Task: estimate the rev-vdW-DF2 result for the (010) face of Rh₆VMg₅ (Cmmm, No. 65) (film 12.9 angstroms in thickness).
Answer: work function 4.15 eV

Task: estimate the PBEsol result for the (100) surface of Ca2Ag (I4/mmm) (7.3 Å film).
Answer: work function 3.02 eV

Q: What does r²SCAN give for the (10-11) surface of YTi6Sn4 (R-3m) (14.5 Å film)?
A: The work function is 3.82 eV.

Task: estimate the PBEsol result for the (110) face of ordered W₀.₅Mo₀.₅Si (P4mm, No. 99) (film 11.2 angstroms in thickness).
Answer: work function 4.58 eV

Task: estimate the PBEsol result for a (010)-oriented slab of RuSrSi₂ (thickness: approx. 8 Å, indexing: ordered cell, substitution: Co for outermost Ru).
Answer: work function 3.33 eV

Task: estimate the r²SCAN result for the (110) face of SnPd₇P₂ (Fmmm, No. 69) (film 4.0 angstroms in thickness).
Answer: work function 4.66 eV

Q: What does r²SCAN give for a (001)-oriented slab of Sn₃GaSc₂ (thickness: approx. 8 Å, indexing: ordered cell, substitution: Zn for outermost Sn)?
A: The work function is 3.15 eV.

Q: What does r²SCAN give for the (001) face of Zn₂V₃N (P4₁32, No. 213) (film 4.9 angstroms in thickness)?
A: The work function is 4.12 eV.

Q: What does optB88-vdW give for the (110) face of GaPdY₂ (Fm3̄m, No. 225) (film 12.4 angstroms in thickness)?
A: The work function is 3.68 eV.

Task: estimate the HSE03 result for the (0001) face of Pd₃Rh₂ (R3̄m, No. 166) (film 11.1 angstroms in thickness).
Answer: work function 5.12 eV

Task: estimate the r²SCAN result for the (010) face of Zn₃NiPt (C2/c, No. 15) (film 13.6 angstroms in thickness).
Answer: work function 3.79 eV

Q: What does r²SCAN+D3(BJ) give for a sheet of ZrSnTe4 (P2/m) (1 layer)?
A: The work function is 5.43 eV.

Task: estimate the HSE06 result for the (100) face of AlZn₂Cu (I4/mmm, No. 139) (film 5.6 angstroms in thickness) (remark: doubtful).
Answer: work function 4.42 eV

Q: What does r²SCAN give for the (101̄0) face of GaPt₂Ti (P6₃/mmc, No. 194) (film 10.9 angstroms in thickness)?
A: The work function is 4.28 eV.

Task: estimate the r²SCAN result for the (110) face of CuY₂Ca (P4/mmm, No. 123) (film 7.4 angstroms in thickness).
Answer: work function 2.96 eV

Task: estimate the PBEsol result for the (110) surface of YScPt2 (Fm-3m) (4.8 Å film).
Answer: work function 3.16 eV

Q: What does LDA give for a sheet of Co2NiTe6 (P-31m) (1 layer)?
A: The work function is 5.02 eV.

Q: What does HSE06 give for a (001)-oriented slab of AgPd₆Fe₂ (thickness: approx. 8 Å, indexing: ordered cell, substitution: Ni for outermost Fe)?
A: The work function is 4.49 eV.

Task: estimate the r²SCAN result for the (110) face of AlZnCuPd (F4̄3m, No. 216) (film 8.4 angstroms in thickness) (remark: doubtful: the k-mesh, or the interpolation on it, may be too coarse).
Answer: work function 4.76 eV

Q: What does r²SCAN give for the (001) surface of W2Mo (Cmcm) (11.1 Å film)?
A: The work function is 4.68 eV.

Q: What does BLYP give for the (101) face of PtFeHf₄ (P4/mcc, No. 124) (film 8.3 angstroms in thickness)?
A: The work function is 3.50 eV.

Task: estimate the rMS-RPBEl result for a (112̄0)-oriented slab of YLaO₂ (thickness: approx. 13 Å, indexing: ordered cell, substitution: Lu for outermost La).
Answer: work function 2.31 eV

Experimentally, ZnSe (F-43m) has a work function of 4.84 eV.
Task: estimate the r²SCAN+D3(BJ) result for the (110) face of ZnSe (P4₂/mnm, No. 136) (film 12.1 angstroms in thickness) (remark: doubtful: the cell's symmetry or starting geometry may have kept it from a lower structure).
Answer: work function 4.90 eV

Q: What does r²SCAN give for the (010) face of Co₃FeGe (Cmcm, No. 63) (film 14.1 angstroms in thickness)?
A: The work function is 4.14 eV.

Task: estimate the r²SCAN+SOC result for the (10-11) surface of Ru2Pt3 (R-3m) (9.4 Å film).
Answer: work function 5.08 eV

Q: What does PBEsol give for the (110) face of Y₈Ca (I4/mmm, No. 139) (film 15.0 angstroms in thickness)?
A: The work function is 2.82 eV.

Q: What does r²SCAN give for a (110)-oriented slab of SnPd₂Hf (≈9 Å thick, Hf → Zr substitution at the outermost Hf sites)?
A: The work function is 4.08 eV.

Q: What does EV93 give for the (110) surface of ScAuCuGa (F-43m) (8.9 Å film)?
A: The work function is 3.48 eV.

Task: estimate the optB88-vdW result for a (110)-oriented slab of Pd₃Ca₂ (ca. 9 Å thick).
Answer: work function 3.63 eV

Q: What does mBEEF give for the (110) face of Al₃AgNi₂ (P4/mmm, No. 123) (film 10.2 angstroms in thickness)?
A: The work function is 4.81 eV.

Task: estimate the r²SCAN result for the (010) face of Ru₆ZrHf₅ (Cmmm, No. 65) (film 6.8 angstroms in thickness).
Answer: work function 4.45 eV

Q: What does PBEsol give for the (101) face of CuZr₄Mg (P4/mmm, No. 123) (film 12.1 angstroms in thickness)?
A: The work function is 3.42 eV.